Computed values

crystal	symmetry	functional	incompressibility [GPa]
tetragonal Zn2MnPN4	No. 121	DFT (r2SCAN)	188